bare Cu(111) surface, tricarbonyl(trimethylenemethane)ruthenium adsorbed on a full inhibitor layer of butylamine (bound by BuNH2 → C4H10N* + ½ H2; 6.1 per nm²), 1.48 nm² cell by r2SCAN+rVV10 -> d_min(O_molecule–H_inhibitor) 2.73 Å, precursor Ru height relative to the top of the undisturbed layer (highest heavy atom) 4.0 Å, net QTAIM (Bader) charge of the adsorbed species -0.01 e
clean TiN(100), RuO4 adsorbed on a full inhibitor layer of butylamine (bound by BuNH2 → C4H10N* + ½ H2; 5.6 per nm²), 1.78 nm² cell by r2SCAN+rVV10 -> d_min(O_molecule–H_inhibitor) 1.97 Å, shortest adsorbate–surface O–Ti distance (O of the adsorbate, Ti of the surface) 1.82 Å, precursor Ru height relative to the top of the undisturbed layer (highest heavy atom) -2.8 Å, net QTAIM (Bader) charge of the adsorbed species -1.41 e
amorphous Al2O3 with 7.2 OH per nm², Mo(CO)6 adsorbed on a full inhibitor layer of butylphosphonic acid (bound by BuPO3H2 + OH* → PC4H10O3* + H2O; 5.4 per nm²), 1.11 nm² cell by r2SCAN+rVV10 (remark: one patch of a glass that a learned potential made; the reference layer relaxed to a lower form; the slab has a lower form) -> d_min(O_molecule–H_inhibitor) 2.62 Å, precursor Mo height relative to the top of the undisturbed layer (highest heavy atom) 0.9 Å, net QTAIM (Bader) charge of the adsorbed species -0.02 e
bare Ru(0001) surface, RuO4 adsorbed on a full inhibitor layer of 3-hexyne (bound by hexyne → C6H9* + ½ H2; 3.2 per nm²), 1.57 nm² cell by r2SCAN+rVV10 (remark: the adsorbed precursor is ionized, so this holds only at about one per cell) -> d_min(O_molecule–H_inhibitor) 2.32 Å, precursor Ru height relative to the top of the undisturbed layer (highest heavy atom) 1.7 Å, net QTAIM (Bader) charge of the adsorbed species -0.58 e
bare Mo(110) surface, Mo(CO)6 adsorbed on a full inhibitor layer of butylphosphonic acid (bound by BuPO3H2 → PC4H10O3* + ½ H2; 5.9 per nm²), less one molecule per cell,, 1.54 nm² cell by r2SCAN+rVV10 (remark: the reference layer relaxed to a lower form) -> d_min(O_molecule–H_inhibitor) 2.41 Å, precursor Mo height relative to the top of the undisturbed layer (highest heavy atom) 2.6 Å, net QTAIM (Bader) charge of the adsorbed species -0.14 e
non-crystalline Si3N4 with 4.3 surface NH2 and 4.3 surface NH per square nanometer, Mo(CO)6 adsorbed on a full inhibitor layer of HCOOH (bound by HCOOH + NH2* → CHO2* + NH3; 4.3 per nm²), 1.16 nm² cell by r2SCAN+rVV10 (remark: one patch of a glass that a learned potential made; the slab has a lower form) -> d_min(O_molecule–H_inhibitor) 2.36 Å, precursor Mo height relative to the top of the undisturbed layer (highest heavy atom) 1.9 Å, net QTAIM (Bader) charge of the adsorbed species -0.01 e
amorphous SiO2 with 4.1 OH per nm², bis(acetylacetonato)dicarbonylruthenium adsorbed on a full inhibitor layer of (dimethylamino)trimethylsilane (bound by SiMe3(NMe2) + H* → SiC3H9* + C2H7N; 2.8 per nm²), 1.45 nm² cell by r2SCAN+rVV10 (remark: one patch of a glass that a learned potential made; the slab has a lower form) -> d_min(O_molecule–H_inhibitor) 2.37 Å, precursor Ru height relative to the top of the undisturbed layer (highest heavy atom) 2.7 Å, net QTAIM (Bader) charge of the adsorbed species 0.01 e
bare W(110), Mo(CO)6 adsorbed on a full inhibitor layer of iodoethane (bound by EtI → C2H4* + I* + ½ H2; 2.7 per nm²), 1.48 nm² cell by r2SCAN+rVV10 -> d_min(O_molecule–H_inhibitor) 2.49 Å, precursor Mo height relative to the top of the undisturbed layer (highest heavy atom) 3.9 Å, net QTAIM (Bader) charge of the adsorbed species -0.04 e